Simulation summary

tetragonal TiRuAuSn (I-4m2)
functional: PET-OMAD-S (machine-learned potential)
bulk modulus: 173 GPa

cubic LaAu4Pd (F-43m)
functional: PET-MAD-S 1.6 (machine-learned potential)
bulk modulus: 116 GPa

tetragonal Pt2AuCu5 (I4/mmm)
functional: GGA-PBEsol
bulk modulus: 198 GPa

hexagonal Sr2PdCuAs2 (P-6m2)
functional: HSE
bulk modulus: 65 GPa